Simulation summary

Calculations on interstitial C near the interface of SiO2 on the polar faces of 4H-SiC (model 3) (0.9 Å into the amorphous SiO2 from interface 1, the Si face, (0001), of 4H-SiC against SiO2, bonded to 1 C + 1 H at charge +2, bonded to 1 C + 1 H + 1 Si at charge -2) with r2SCAN (remark: one site in one model; the defect moves or rebonds away from this site; the same calculation in HSE06 missed its lab check) yield an E(+1/0) − E_V in terms of the 4H-SiC valence band edge of 0.56 eV.

With r2SCAN, we obtain for a C_3≡N configuration, N substituting for the dangling-bond Si, near the Al2O3/4H-SiC(0001) interface (0.9 Å deep in 4H-SiC, interface 1, Si-face (0001) 4H-SiC/Al2O3) (remark: one site in one model; one charge is only metastable; the same calculation in HSE06 missed its lab check) an E(+2/+1) − E_V in terms of the 4H-SiC valence band edge of -0.39 eV, an E(0/-1) − E_V in terms of the 4H-SiC valence band edge of 2.64 eV and an E(-1/-2) − E_V in terms of the 4H-SiC valence band edge of 2.93 eV.